Calculated properties

| Formula | Symmetry | Theory | Surface energy per unit area [J m⁻²] |
|---|---|---|---|
| CaZn3Fe8O16(10-1) | C2, No. 5 | r2SCAN+U | 1.10 |